Calculated properties

When BaNiSbH2 [P63/mmc] is calculated with r2SCAN meta-GGA, the Im ε_inter at ħω = 0.5 eV is 8.3, the Im ε_inter at ħω = 0.75 eV is 17, the Im ε_inter at ħω = 1 eV is 28, the Im ε_inter at ħω = 1.25 eV is 7.7, the Im ε_inter at ħω = 1.5 eV is 6.5 and the Im ε_inter at ħω = 2 eV is 8.2.
We ran r2SCAN meta-GGA on CrFe2GaC [P4/mmm, #123] and found that its volume magnetization μ0M is 0.12 T and its spin polarization ratio at the Fermi level is 6 %.